r2SCAN+rVV10 gives a perovskite cell of 8 CaTiO3 units with co-substitution of 4 Ca by Sr and 4 Ti by Zr (one quasi-random cell, stress-free, space group P1) (remark: not checked against measurements) a mean bond distance around Zr of 2.076 Å, a length of the shortest bond to any zirconium atom of 2.006 Å, an effective coordination number (ECN) of zirconium of 5.9, a maximum displacement of zirconium atoms from their ideal sites of 0.13 Å and a maximum displacement of oxygen atoms from their ideal sites of 0.66 Å.
r2SCAN+rVV10 predicts that polar orthorhombic (Pca21) Hf0.5Zr0.5O2 with Y on 3.12% of the cation sites and H on 1.56% of the anion sites (stress-free, one quasi-random Zr16Hf15YO63H cell) has a mean bond length around Zr of 2.145 Å.